harmonic transition-state theory on rev-vdW-DF2 predicts that the H-transfer step from adsorbed CHOH to the Mo(110) surface, CHOH* → COH* + H* (remark: this method missed its lab check on barriers) has a log10 of the rate constant of the forward reaction in s⁻¹ at 200 °C of 12.5, a log10 of the rate constant of the forward reaction in s⁻¹ at 300 °C of 12.7, a log10 of the rate constant of the forward reaction in s⁻¹ at 400 °C of 12.8 and a log10 of the reverse rate coefficient in s⁻¹ per surface site at 300 °C, for unit coverages of the reacting species of 4.7.
r²SCAN+rVV10 predicts that GdScO₃ perovskite (orthorhombic Pnma, zero stress) (remark: not checked against measurements; 4f levels left out) has a fractional contribution of oxygen to the valence band edge of 0.95, a normalized projection of the CBM onto Sc atoms of 0.81, a normalized projection of the CBM onto Gd atoms of 0.10 and a normalized projection of the CBM onto O atoms of 0.08.
r²SCAN gives the Σ3 (112)[11̄0] symmetric tilt CSL boundary in CsCl-type IrAl with Ir substituted by Al (lowest-energy site, one antisite per 0.88 nm²) a nearest-neighbor Al-Ir distance from the antisite atom of 2.48 angstrom, a distance from the Al antisite atom to the nearest other Al atom of 2.66 angstrom, a Bader charge on the Al antisite atom of 1.69 e and a Voronoi volume at the Al antisite site of 14.4 Å^3.
rev-vdW-DF2 gives gaseous Mo2(O2CCF3)4 (from the crystal with space group P-1, 1 formula unit per primitive cell) a dipole moment of 0.00 D, a mean bond length ⟨d(Mo–O)⟩ of 2.084 angstrom and a mean bridged Mo-Mo distance of 2.112 Å.
ωB97M-V//ωB97X-D3(BJ) predicts that dissociative electron attachment to gas-phase WHCl₄ yielding WCl₄⁻ + H (remark: not checked against measurements) has a thermochemical threshold at 0 K of -0.47 eV.
GGA-PBEsol gives TiO₂ (rutile phase, 8-f.u. supercell, 1 Ti replaced with Si) ((110) thin film at an equibiaxial strain of -2%, C2/m phase, axes of the rutile prototype with a ≤ b) (remark: the same calculation in r2SCAN+rVV10 missed its lab check; for one orientation of the dopants; r2SCAN+rVV10 missed a lab check of how strain shifts anatase's soft mode; undoped rutile TiO2 comes out much too soft) an ω_soft (E ∥ a) of 80 cm^-1, a soft-mode frequency ω_s in the b direction of 80 cm^-1, a soft-mode frequency along the c axis of 241 cm^-1, a soft-mode fraction of the ionic dielectric constant along a of 0.33, a proportion of the ionic dielectric response along b arising from the soft phonon of 0.33 and a fractional soft-mode contribution to ε_ion along c of 0.22.
optB88-vdW//rev-vdW-DF2 gives the reaction Al(CH3)3* + TaF5* → Al(CH3)3F* + TaF4* on Al-terminated Al3Ta(110) (remark: the same calculation in rev-vdW-DF2 missed its lab check; further bonds break past the saddle) an activation energy relative to the separately adsorbed reactants of 1.78 eV.
RPBE//PBE0-D3(BJ) predicts that the gas-phase reaction Ru(chd)(CO)3 → Ru(CO)3 + chd (chd: 1,3-cyclohexadiene) (remark: not checked against measurements) has a molar reaction enthalpy at 298 K of 190.9 kJ/mol.
optB88-vdW//rev-vdW-DF2 gives the reaction NiCl* + H* → Ni* + HCl* on Ni/Si-terminated NiSi(111) (remark: this method puts whole depositions too far uphill) a reaction energy with each species adsorbed separately of 1.73 eV.
r²SCAN+rVV10 predicts that a ferroelectric o-phase (Pca21) Hf₀.₅Zr₀.₅O₂ (001) layer between two grounded W (110) contacts (8 cation planes thick, ordered alloy, at +2% biaxial strain, bcc W strained to fit the film, abrupt single-domain model, polarization counted from cubic fluorite, planes counted from the interface that the polarization points away from) (remark: not checked against measurements) has an electronic density of states D(E_F) in cation layer 7 of 0.011 per eV per cation and an electronic density of states D(E_F) in cation layer 8 of 0.25 per eV per cation.
RPBE//r²SCAN+rVV10 gives the reaction SiMe3(NMe2) → SiMe3* + NMe2* (SiMe3(NMe2) = (dimethylamino)trimethylsilane) on Ru(0001), with a quarter layer of O in hcp hollows (2×2) (1.01 nm² cell) (remark: r2SCAN+rVV10 missed its lab check on barriers; a higher saddle may lie on the way) an activation barrier from the adsorbed state of 1.12 eV and an E_TS relative to the separated reactants of 1.87 eV.
GGA-PBEsol predicts that ScCu2 (I4/mmm) (remark: not checked against measurements) has a ρ₀λ product along a (constant mean free path approximation) of 12.6 ×10⁻¹⁶ Ω m², a ρλ along the c axis at constant λ of 15.5 ×10⁻¹⁶ Ω m² and a product of bulk resistivity and electron mean free path, averaged over current directions, with constant mean free path of 13.4 ×10⁻¹⁶ Ω m².
HSE06-D3(BJ)//r²SCAN+rVV10 predicts that bis(ethylcyclopentadienyl)ruthenium adsorbed on a full inhibitor layer of acetylacetone (enol) (bound by Hacac + NH2* → C5H7O2* + NH3; 3.4 per nm²), less one molecule per cell, on amorphous Si₃N₄, surface groups: 4.3 NH₂/nm² + 4.3 NH/nm² (1.16 nm² supercell) (remark: not checked against measurements; one patch of a glass that a learned potential made; the slab has a lower form) has an energy change on adsorption of the intact molecule (negative if bound) of -0.85 eV.
HSE06 predicts that a S-for-O substitution in periclase (MgO) has a shortest S–O bond length, q = +3 of 1.67 angstrom, a Δr(S) from the lattice site, q = +3 of 0.58 angstrom, a shortest S–Mg bond length, q = +1 of 2.31 angstrom and a Δr(S) from the lattice site, q = +1 of 0.00 angstrom.
r²SCAN gives an O atom (bonded to 2 In, 1 Ga and 1 Zn; 2.36 Å from the defect) at an O vacancy holding one H (charge -1; as H on metal; the missing O was bonded to 2 In and 1 Ga; nearest metals Ga at 1.7 Å, In at 1.8 Å, In at 2.2 Å, Ga at 3.3 Å and Zn at 3.5 Å) in amorphous InGaZnO₄ cooled from the melt at 3 K/ps (remark: such values missed their lab check; a learned potential made the glass; it may ionize in a larger cell; metals trap two of the electrons, and in HSE06 such forms are almost never as stable as charge +1) a ¹⁷O quadrupole coupling C_Q (eQV_zz/h) of 2.11 MHz and an EFG asymmetry parameter η of 0.31.
HSE06 on r²SCAN geometries predicts that a Zn atom (bonded to 4 O; 2.29 Å from the defect) at interstitial H (charge -1; as H on metal; nearest metals Zn at 1.7 Å, In at 1.9 Å, Zn at 2.3 Å, In at 2.7 Å and In at 3.3 Å) in amorphous oxide with a metal composition of In:Ga:Zn = 3:1:1 (remark: such values missed their lab check; a learned potential made the glass; usually not the lowest form at this charge; includes a lasting rearrangement of the glass) has a ⁶⁷Zn C_Q of 31.3 MHz.
RPBE on r²SCAN+rVV10 geometries predicts that one Al atom on free-standing graphene with a single C vacancy, at 4% biaxial tension (remark: the same calculation in r2SCAN+rVV10 missed its lab check) has an E_bind at the most favourable binding site, free-atom reference, positive when bound of 6.07 eV, an E_TS (through-sheet penetration, free atom = 0) of -5.94 eV, a most favorable site energy, adatom on the perfect sheet as reference of -5.09 eV and an energy change from an adatom on the pristine sheet to the transition state for crossing the sheet of -4.96 eV.
r²SCAN-D4//ωB97X-D3(BJ) gives gaseous Ta(NEtMe)2⁻ (triplet, anion of: bis(ethylmethylamido)tantalum) (remark: the singlet is spin-contaminated, so the true gap is probably about twice this; a ground state's spin is unsure) a singlet energy relative to the triplet (without ZPE) of -0.02 eV.
scalar-relativistic ωB97M-V gives an isolated system of one neutral neon atom and one neutral germanium atom (lowest state found, E(AB) − E(A) − E(B)) (remark: not checked against measurements) an energy relative to the separated atoms at R = 1 Å of 49.56 eV, an energy relative to the separated atoms at R = 1.1 Å of 30.21 eV, an energy relative to the separated atoms at R = 1.2 Å of 18.79 eV, an energy relative to the separated atoms at R = 1.3 Å of 11.94 eV, an energy relative to the separated atoms at R = 1.4 Å of 7.751 eV and an energy relative to the separated atoms at R = 1.5 Å of 5.121 eV.
rev-vdW-DF2 predicts that loss of one H atom from adsorbed SiHI to the surface, forming SiI* and H*, on Si-terminated CoSi₂(111) (remark: not checked against measurements) has a reaction energy with each species adsorbed separately of -0.14 eV.
PBE0-D3(BJ) on r²SCAN+rVV10 geometries predicts that the reaction Si-O + NH3 → Si-NH2 + H-O of one molecule with one Si-O bond in FSG dielectric (SiOF) with [F] = 7 at.% (Si₃₆F₈O₆₈) (one representative site, d(Si–O) = 1.62 Å, ∠Si–O–Si = 141°, attacked Si bound to 4 O, leaving O to 2 Si) (remark: the same calculation in r2SCAN+rVV10 missed its lab check on reaction energies; the glass is a bond-switching model) has a reaction energy relative to the gas-phase molecule and the pristine glass (negative = exothermic) of 0.72 eV.
scalar-relativistic MP2 predicts that an isolated pair of neutral H and Mn atoms (lowest electronic state found, relative to the separate atoms) (remark: not checked against measurements) has an energy relative to the separated atoms at R = 0.25 Å of 392.9 eV, an energy relative to the separated atoms at R = 0.3 Å of 261.6 eV, an energy relative to the separated atoms at R = 0.35 Å of 178.4 eV, an energy relative to the separated atoms at R = 0.4 Å of 124.4 eV, an energy relative to the separated atoms at R = 0.45 Å of 88.62 eV and an energy relative to the separated atoms at R = 0.5 Å of 64.38 eV.
r²SCAN predicts that Bi at the Cu(111)/TiN(111) coincidence interface with Ti-terminated TiN (on the most loosely packed Cu site, 0.66 nm²/solute, 4:3 matched surface cells, rotated 30°, TiN strained by -2.4%/-2.4%) (remark: not checked against measurements; an idealized interface, with no sites tried inside the TiN) has a segregation energy from substitutional solution in bulk copper (negative when the solute is bound) of -0.40 eV.
rev-vdW-DF2//r²SCAN+rVV10 predicts that O₃(ads) on Si₀.₅Ge₀.₅(100)-(2×1)-Cl, with two Cl per dimer, one on each atom (coverage 0.82 per nm², reacted: split into 2 × O (on Si) and O (on Ge and Si), 2 O-O bonds opened) (remark: not checked against measurements; one random arrangement of the alloy; other products may be lower) has a ΔE_ads, reactive, from the gas phase (exothermic < 0) of -11.31 eV.
B3LYP-D4/C-PCM with no outer waters gives aqueous [Fe(HS)(H2O)5]²⁺ (octahedral, sextet; ligand, in any protonation state: sulfide) a length of the O–H bond to the most positive H atom of 0.973 angstrom, a ZPVE of 346.0 kJ/mol and a coordination number of Fe of 6.
rev-vdW-DF2 gives CH₃CCHC(CH₃)O(ads) on RhAl(110) with Al/Rh termination a total net Bader charge summed over the adsorbate atoms of -0.92 e, a work function change upon adsorption at one adsorbate per 1.01 nm² of -0.89 eV and an ω_max of the adsorbate (harmonic) of 3047 cm^-1.
optB86b-vdW on r²SCAN geometries gives Cu solute in cubic W (#223) (remark: the same calculation in r2SCAN missed its lab check) an activation energy for interstitial diffusion at equilibrium, referenced to the most stable site of 5.17 eV.
HSE06 gives Be on C's site in C (Fd-3m) (net spin 1 μB at charge -1 and 0 μB at charge -2) a charge-state transition level (2−/−) referenced to the VBM of 2.25 eV and a charge-state transition level (2−/−) under the CBM of 3.05 eV.
r²SCAN predicts that Li interstitial in a-Al₂SiO₅ (total charge +1, sample mean over the set of cells) (remark: not checked against measurements; a learned potential made the glass) has a diffusion barrier for 10 Å of travel starting at the global-minimum site of 1.45 eV.
r²SCAN+rVV10 predicts that single-atom Mn on a suspended graphene sheet with a 4O-substituted divacancy rim (TS for passing through the sheet) has a distortion energy of the sheet of 5.19 eV.
LAK gives cementite-type Pd₃P (r2SCAN-relaxed structure, c < a < b) a ρ₀λ product along a (constant mean free path approximation) of 16.5 ×10⁻¹⁶ Ω m², a ρλ along the b axis at constant λ of 20.2 ×10⁻¹⁶ Ω m², a ρλ along the c axis at constant λ of 17.2 ×10⁻¹⁶ Ω m² and a ρ_0λ from the directionally averaged conductivity in the constant-mean-free-path approximation of 17.8 ×10⁻¹⁶ Ω m².
B3LYP-D4/C-PCM with no outer waters predicts that [Cu(C₃H₆NO₂)(H₂O)₄]+ in aqueous media (octahedral, doublet, ligand bound by 1 amine N and 1 carboxyl O; ligand, in any protonation state: β-alaninate) has a length of the O–H bond to the most positive H atom of 0.972 angstrom, a ZPVE of 513.1 kJ/mol and a coordination number of Cu of 6.